* rutile TiO<sub>2</sub>, (101) film clamped to the lattice of RhO2, space group P21/c, the ideal rutile cell's axes, single domain at 0 K and fixed strain: LDA (remark: the same calculation in r2SCAN+rVV10 missed its lab check; functionals disagree over twofold along one direction; undoped rutile TiO2 comes out much too soft) orientationally averaged static dielectric constant 181, static dielectric constant perpendicular to the film 253, ε<sub>s</sub> along a 190, static dielectric tensor component ε<sub>bb</sub> 124, total (ionic + electronic) dielectric constant in the c direction 228
* perovskite cell of 8 SrTiO<sub>3</sub> units with 4 of its strontium atoms replaced by barium, one quasi-random cell, (001) film at 0% biaxial strain, space group Cc, pseudocubic axes a ≤ b, single domain at 0 K and fixed strain: LDA (remark: the same calculation in r2SCAN+rVV10 missed its lab check; functionals disagree over twofold along one direction; for one orientation of the dopants; the cell is polar, so this may be a frozen ferroelectric's response; omits the quantum motion that keeps real SrTiO3 non-polar) orientationally averaged static dielectric constant 263, static dielectric constant perpendicular to the film 248, ε<sub>s</sub> along a 270, static dielectric tensor component ε<sub>bb</sub> 270, total (ionic + electronic) dielectric constant in the c direction 248
* m-phase ZrO<sub>2</sub> (space group P21/c) with 12.5% Ce on the cation sublattice in a clustered, adjacent-site configuration, stress-free, Zr28Ce4O64 cell: LDA mean strain-clamped static permittivity, electronic plus ionic 21.2, ε<sub>min</sub>^S (static, smallest principal value) 17.8, middle eigenvalue of the static dielectric tensor at fixed strain 21.8, largest eigenvalue of the static dielectric tensor at fixed strain 24.0
* m-phase HfO<sub>2</sub> (P21/c) with a cerium content of 6.25% of all cations, clamped to the polar phase's (001) plane at -2% biaxial strain, in its own lowest orientation, one quasi-random Hf30Ce2O64 cell: r2SCAN+rVV10 (remark: not checked against measurements) mean strain-clamped static permittivity, electronic plus ionic 17.4, clamped out-of-plane static dielectric constant with the long axis normal to the film and the 2-fold axis in-plane 15.3, mean high-frequency relative permittivity 4.74, ε<sub>min</sub>^S (static, smallest principal value) 14.8, middle eigenvalue of the static dielectric tensor at fixed strain 18.2, largest eigenvalue of the static dielectric tensor at fixed strain 19.3
* In-doped polar orthorhombic ZrO<sub>2</sub> (Pca2₁) with In on 6.25% of cation sites and charge-compensating vacancies on 1.56% of O sites, stress-free, one quasi-random Zr30In2O63 cell: r2SCAN+rVV10 mean strain-clamped static permittivity, electronic plus ionic 24.6, static k value along the long a-axis at fixed strain 20.8, strain-clamped static dielectric constant ε<sub>bb</sub> 25.8, ε<sub>33</sub>^S (static, polar axis c) 27.3
* m-phase Hf<sub>0.5</sub>Zr<sub>0.5</sub>O<sub>2</sub> (P21/c) with a tellurium content of 6.25% of all cations, stress-free, one quasi-random Hf15Zr15Te2O64 cell: HSE06 mean strain-clamped static permittivity, electronic plus ionic 18.9, ε<sub>min</sub>^S (static, smallest principal value) 16.3, middle eigenvalue of the static dielectric tensor at fixed strain 19.8, largest eigenvalue of the static dielectric tensor at fixed strain 20.6
* polar orthorhombic (Pca21) HfO2 with Y on 12.5% of the cation sites, Si on 6.25% of the cation sites and compensating vacancies on 3.12% of the O sites, stress-free, one quasi-random Hf26Y4Si2O62 cell: PBEsol (remark: the polar phase is strongly distorted) mean strain-clamped static permittivity, electronic plus ionic 27.4, static k value along the long a-axis at fixed strain 20.2, strain-clamped static dielectric constant ε<sub>bb</sub> 27.5, ε<sub>33</sub>^S (static, polar axis c) 34.4
* monoclinic Hf<sub>0.5</sub>Zr<sub>0.5</sub>O<sub>2</sub>, space group P21/c, doped with erbium (6.25% of cation sites) and containing 1.56% compensating oxygen vacancies, stress-free, one quasi-random Hf15Zr15Er2O63 cell: r2SCAN+rVV10 mean strain-clamped static permittivity, electronic plus ionic 18.1, ε<sub>min</sub>^S (static, smallest principal value) 15.3, middle eigenvalue of the static dielectric tensor at fixed strain 18.7, largest eigenvalue of the static dielectric tensor at fixed strain 20.2
* Hf<sub>0.5</sub>Zr<sub>0.5</sub>O<sub>2</sub>, tetragonal, S.G. P42/nmc, cation sites 6.25% Y and 6.25% Ta, stress-free, one quasi-random Hf14Zr14Y2Ta2O64 cell: LDA (remark: the same calculation in r2SCAN+rVV10 missed its lab check; linear only in small fields) mean strain-clamped static permittivity, electronic plus ionic 49.1, ε<sub>min</sub>^S (static, smallest principal value) 23.5, middle eigenvalue of the static dielectric tensor at fixed strain 56.7, largest eigenvalue of the static dielectric tensor at fixed strain 67.1
* monoclinic (P21/c) Hf0.5Zr0.5O2 with Al on 6.25% of the cation sites and compensating vacancies on 1.56% of the O sites, clamped to the polar phase's (001) plane at +1% biaxial strain, in its own lowest orientation, one quasi-random Hf15Zr15Al2O63 cell: PBEsol (remark: not checked against measurements) mean strain-clamped static permittivity, electronic plus ionic 18.6, static relative permittivity perpendicular to the film, strain fixed, long and twofold axes in-plane 21.5, mean high-frequency relative permittivity 5.00, ε<sub>min</sub>^S (static, smallest principal value) 15.7, middle eigenvalue of the static dielectric tensor at fixed strain 18.5, largest eigenvalue of the static dielectric tensor at fixed strain 21.6
* polar orthorhombic (Pca21) ZrO2 with Al on 6.25% of the cation sites, Sc on 6.25% of the cation sites and compensating vacancies on 3.12% of the O sites, stress-free, one quasi-random Zr28Al2Sc2O62 cell: PBEsol (remark: a more distorted form of the stress-free polar phase is lower; linear only in small fields) mean strain-clamped static permittivity, electronic plus ionic 31.0, static k value along the long a-axis at fixed strain 21.7, strain-clamped static dielectric constant ε<sub>bb</sub> 28.9, ε<sub>33</sub>^S (static, polar axis c) 42.3
* Lu-doped polar orthorhombic ZrO<sub>2</sub> (Pca2₁) with Lu on 6.25% of cation sites and charge-compensating vacancies on 1.56% of O sites, (111) film at -2% biaxial strain, one quasi-random Zr30Lu2O63 cell: LDA (remark: not checked against measurements) mean strain-clamped static permittivity, electronic plus ionic 23.9, out-of-plane static relative permittivity of the film, strain-clamped 24.2, mean high-frequency relative permittivity 5.42, static k value along the long a-axis at fixed strain 20.0, strain-clamped static dielectric constant ε<sub>bb</sub> 24.6, ε<sub>33</sub>^S (static, polar axis c) 27.1
* t-HfO<sub>2</sub>:Al (P42/nmc) with 12.5% Al on the cation sublattice and 3.12% charge-compensating V_O on the O sublattice, clamped to the polar phase's (111) plane at 0% biaxial strain, in its own lowest orientation, one quasi-random Hf28Al4O62 cell: r2SCAN (remark: the same calculation in r2SCAN+rVV10 missed its lab check; the tetragonal cell is distorted, and is tetragonal only on average) mean strain-clamped static permittivity, electronic plus ionic 23.9, static ε^S<sub>33</sub> in the film frame, fourfold axis at ~55° to the film normal 24.0, ε<sub>min</sub>^S (static, smallest principal value) 18.5, middle eigenvalue of the static dielectric tensor at fixed strain 24.6, largest eigenvalue of the static dielectric tensor at fixed strain 28.6
* 6.25 cat.% Gd + 6.25 cat.% Sc co-doped tetragonal ZrO<sub>2</sub> (P42/nmc) with compensating O vacancies on 3.12% of O sites, stress-free, one quasi-random Zr28Gd2Sc2O62 cell: PBEsol (remark: the same calculation in r2SCAN+rVV10 missed its lab check) mean strain-clamped static permittivity, electronic plus ionic 36.3, ε<sub>min</sub>^S (static, smallest principal value) 29.5, middle eigenvalue of the static dielectric tensor at fixed strain 31.8, largest eigenvalue of the static dielectric tensor at fixed strain 47.5
* Sr-doped polar orthorhombic HfO<sub>2</sub> (Pca2₁) with Sr on 3.12% of cation sites and charge-compensating vacancies on 1.56% of O sites, (111) film at -1% biaxial strain, one quasi-random Hf31SrO63 cell: LDA (remark: not checked against measurements) mean strain-clamped static permittivity, electronic plus ionic 20.7, out-of-plane static relative permittivity of the film, strain-clamped 21.6, mean high-frequency relative permittivity 5.11, static k value along the long a-axis at fixed strain 18.6, strain-clamped static dielectric constant ε<sub>bb</sub> 22.1, ε<sub>33</sub>^S (static, polar axis c) 21.3
* 12.5 cat.% La + 6.25 cat.% Ti co-doped tetragonal HfO<sub>2</sub> (P42/nmc) with compensating O vacancies on 3.12% of O sites, stress-free, one quasi-random Hf26La4Ti2O62 cell: LDA (remark: the same calculation in r2SCAN+rVV10 missed its lab check; the tetragonal cell is distorted, and is tetragonal only on average) mean strain-clamped static permittivity, electronic plus ionic 28.8, ε<sub>min</sub>^S (static, smallest principal value) 24.3, middle eigenvalue of the static dielectric tensor at fixed strain 26.0, largest eigenvalue of the static dielectric tensor at fixed strain 36.3
* t-Hf<sub>0.5</sub>Zr<sub>0.5</sub>O<sub>2</sub>:Sc (P42/nmc) with 12.5% Sc on the cation sublattice and 3.12% charge-compensating V_O on the O sublattice, clamped to the polar phase's (001) plane at -2% biaxial strain, in its own lowest orientation, one quasi-random Hf14Zr14Sc4O62 cell: r2SCAN (remark: the same calculation in r2SCAN+rVV10 missed its lab check; the tetragonal cell is distorted, and is tetragonal only on average) mean strain-clamped static permittivity, electronic plus ionic 30.2, static ε<sub>r</sub> normal to the film (constant strain, C<sub>4</sub> axis along the film normal) 21.0, ε<sub>min</sub>^S (static, smallest principal value) 20.9, middle eigenvalue of the static dielectric tensor at fixed strain 28.1, largest eigenvalue of the static dielectric tensor at fixed strain 41.5
* Al-doped polar orthorhombic HfO<sub>2</sub> (Pca2₁) with Al on 6.25% of cation sites and charge-compensating vacancies on 1.56% of O sites, (111) film at 0% biaxial strain, one quasi-random Hf30Al2O63 cell: PBEsol (remark: not checked against measurements) mean strain-clamped static permittivity, electronic plus ionic 24.2, out-of-plane static relative permittivity of the film, strain-clamped 26.0, mean high-frequency relative permittivity 5.03, static k value along the long a-axis at fixed strain 20.4, strain-clamped static dielectric constant ε<sub>bb</sub> 24.7, ε<sub>33</sub>^S (static, polar axis c) 27.6
* rutile TiO<sub>2</sub> supercell (8 formula units) with 5 Ge substituting for Ti, one quasi-random cell, stress-free, space group Immm, the ideal rutile cell's axes a ≤ b, single domain at 0 K and fixed strain: PBEsol (remark: the same calculation in r2SCAN+rVV10 missed its lab check; undoped rutile TiO2 comes out much too soft) orientationally averaged static dielectric constant 40.3, ε<sub>s</sub> along a 47.8, static dielectric tensor component ε<sub>bb</sub> 47.8, total (ionic + electronic) dielectric constant in the c direction 25.4
* anatase polymorph of TiO<sub>2</sub> with 2 In and 1 Mo incorporated substitutionally at Ti sites for every 8 formula units, lowest arrangement found, stress-free, space group P1, the ideal anatase cell's axes a ≤ b, single domain at 0 K and fixed strain: LDA (remark: the same calculation in r2SCAN+rVV10 missed its lab check; the cell is polar, so this may be a frozen ferroelectric's response) orientationally averaged static dielectric constant 47.9, ε<sub>s</sub> along a 70.9, static dielectric tensor component ε<sub>bb</sub> 53.1, total (ionic + electronic) dielectric constant in the c direction 19.8
* t-Hf<sub>0.5</sub>Zr<sub>0.5</sub>O<sub>2</sub>:La (P42/nmc) with 6.25% La on the cation sublattice and 1.56% charge-compensating V_O on the O sublattice, clamped to the polar phase's (111) plane at 0% biaxial strain, in its own lowest orientation, one quasi-random Hf15Zr15La2O63 cell: r2SCAN (remark: the same calculation in r2SCAN+rVV10 missed its lab check; the tetragonal cell is distorted, and is tetragonal only on average) mean strain-clamped static permittivity, electronic plus ionic 44.2, static ε^S<sub>33</sub> in the film frame, fourfold axis at ~55° to the film normal 41.1, ε<sub>min</sub>^S (static, smallest principal value) 22.0, middle eigenvalue of the static dielectric tensor at fixed strain 52.8, largest eigenvalue of the static dielectric tensor at fixed strain 57.7
* Pca2_1 ZrO<sub>2</sub>:(Y,Ge) with 12.5% Y and 6.25% Ge on the cation sublattice and 3.12% charge-compensating V_O on the O sublattice, stress-free, one quasi-random Zr26Y4Ge2O62 cell: HSE06 (remark: the polar phase is strongly distorted) mean strain-clamped static permittivity, electronic plus ionic 28.4, static k value along the long a-axis at fixed strain 21.2, strain-clamped static dielectric constant ε<sub>bb</sub> 26.6, ε<sub>33</sub>^S (static, polar axis c) 37.3
* m-phase ZrO<sub>2</sub> with P21/c symmetry, clamped to the polar phase's (011) plane at +2% biaxial strain, in its own lowest orientation: LDA (remark: not checked against measurements) mean strain-clamped static permittivity, electronic plus ionic 21.6, static permittivity normal to the film (at fixed strain, with its long axis at about 45° to the film's normal, its twofold axis in the film's plane and the normal within its obtuse angle) 22.8, mean high-frequency relative permittivity 5.54, ε<sub>min</sub>^S (static, smallest principal value) 19.8, middle eigenvalue of the static dielectric tensor at fixed strain 21.8, largest eigenvalue of the static dielectric tensor at fixed strain 23.3
* monoclinic (P21/c) Hf0.5Zr0.5O2 with Gd on 3.12% of the cation sites, Sc on 3.12% of the cation sites and compensating vacancies on 1.56% of the O sites, stress-free, one quasi-random Hf15Zr15GdScO63 cell: r2SCAN+rVV10 mean strain-clamped static permittivity, electronic plus ionic 18.3, ε<sub>min</sub>^S (static, smallest principal value) 15.2, middle eigenvalue of the static dielectric tensor at fixed strain 19.1, largest eigenvalue of the static dielectric tensor at fixed strain 20.5